- ordered GaAs0.75Sb0.25 in Pmm2, No. 25, neutral point defect Vac_As (site 2 of 2), 32-atom cell, from the pure elements: MS0 (remark: doubtful: it includes the strain energy of another functional's geometry) energy of formation 3.4 eV
- RhNi3 in Pm-3m, No. 221: HSEsol calculated E_gap 0.0 eV
- stannite Cu2CdSnS4: hybrid DFT (HSE06) calculated HOMO-LUMO energy gap ΔE_HL 1.013 eV
- Hf4Ni7PdSn4 in P-43m, No. 215: PET-OMat-S (machine-learned potential) bulk elastic modulus 149 GPa